Simulation summary

- tetragonal Mg₂Hf₃Cu (space group P4/mmm): PBEsol (remark: without LO-TO splitting) highest zone-center phonon 248 cm-1
- cubic TaTiFe₄ (space group F4̄3m), on the lattice of HfTiFe4: AM05+SOC (remark: doubtful) density of states within about 0.2 eV of the Fermi level 1.131 states/eV per atom, largest spin moment on one atom 1.857 μB, largest orbital moment on one atom, in size 0.073 μB